PBEsol ΔSCF on r2SCAN geometries run on indium gallium zinc oxide (P2/m, monoclinic), pair made of a gallium vacancy and the hydrogen interstitial, Ga and Zn ordered in rows, charge -2, atom: Zn with 5 O at 1.96 to 2.09 Å, 3.0 Å from the defect (remark: such values missed their lab check, which had only other elements) finished: Zn 2p binding energy shift with respect to the pristine bulk = -0.99 eV